Formula, Space group, Functional, Remark, Mean Fermi velocity ⟨v_F⟩ [10⁵ m/s]
Bi2CuSn, Pm, DFT (PBEsol), doubtful, 8.610
AgGaO2, No. 156, PBE+D3, -, 1.342
hcp Co, No. 194, DFT (LDA), doubtful, 3.627
cubic NbN, -, DFT (PBE), -, 8.644